Simulation summary

Formula  Space group  Method  Real dielectric function ε_1(633 nm)  Imaginary dielectric function ε_2(633 nm)
monoclinic In-Ga-Sn compound In₈Ga₂Sn  C2/m  r²SCAN  -41  19